DFT results

We ran PET-OMAD-S (machine-learned potential) on Ca₄MgCdPd₄ (C2/m, No. 12) and found that its Hill shear modulus is 25.97 GPa, its modulus of elasticity (Hill average) is 68.24 GPa, its highest Γ-point phonon frequency of the simulation cell is 294.6 1/cm, its excess enthalpy over a mechanical mixture of Immm Ca₂MgPd₂ and Immm Ca₂CdPd₂ is -0.656 meV per atom, its VRH Poisson's ratio is 0.314 and its v_L (polycrystal) is 4.189 km/s.
We ran SevenNet-l3i5 (machine-learned potential) on LiZn₂GaSe₄ (I4̄2m, No. 121) and found that its Hill shear modulus is 18.01 GPa, its modulus of elasticity (Hill average) is 47.47 GPa, its elastic tensor component C11 is 57.27 GPa, its elastic tensor component C12 is 34.59 GPa, its elastic tensor component C13 is 37.11 GPa and its elastic tensor component C33 is 59.84 GPa.
When ScPd₂Zn₃ (P6/mmm, No. 191) is calculated with PET-MAD-S 1.6 (machine-learned potential), the Hill shear modulus is 45.89 GPa, the modulus of elasticity (Hill average) is 120.5 GPa, the elastic tensor component C11 is 156.0 GPa, the elastic tensor component C12 is 73.79 GPa, the elastic tensor component C13 is 76.38 GPa and the elastic tensor component C33 is 211.9 GPa.
We ran MACE-MPA-0 (machine-learned potential) on TaAu₅ (Cmmm, No. 65) (remark: doubtful: it relaxed to a cell whose proportions differ from the given one's by over 8%) and found that its Hill shear modulus is 27.81 GPa, its modulus of elasticity (Hill average) is 78.60 GPa, its VRH Poisson's ratio is 0.413, its v_L (polycrystal) is 3.232 km/s, its speed of sound (shear waves, polycrystal) is 1.244 km/s and its Debye temperature from elastic constants is 160.4 K.